| Formula | Symmetry | Case | Functional | Remark | Distance from the P atom to its nearest neighbour, N (charge +6) [Å] | Displacement of the P atom from the lattice site (charge +6) [Å] | Distance from the P atom to its nearest neighbour, N (charge +4) [Å] | Displacement of the P atom from the lattice site (charge +4) [Å] | Distance from the P atom to its nearest neighbour, N (charge +2) [Å] | Displacement of the P atom from the lattice site (charge +2) [Å] |
|---|---|---|---|---|---|---|---|---|---|---|
| monoclinic Al₇BN₈ | Cm | P substituting for N, ordered alloy, Wyckoff position 2a, neighbors: 1 B + 3 Al, mean distance 1.83 Å | HSE | this charge state isn't settled | 1.72 | 1.78 | 1.76 | 1.35 | 1.85 | 0.28 |